Computed values

Calculations on the (110) surface of inverse Heusler Mn2CoGe [F-43m] (8.0 Å film) with DFT (LDA) (remark: doubtful) yield a vacuum work function of 4.89 eV.